Computed values

bixbyite In2O3, Hg(In) center, charge 0, spin 1/2, on the In site with 6 O at a mean 2.19 Å, about C2 symmetry, nucleus: In with 6 O at 2.11 to 2.22 Å, 4.17 Å from the atom with the most spin, mean of 2 alike by r2SCAN on HSE06 geometries -> indium-115 quadrupole coupling constant eQV_zz/h 148 MHz, local spin population from Voronoi analysis -0.001 electrons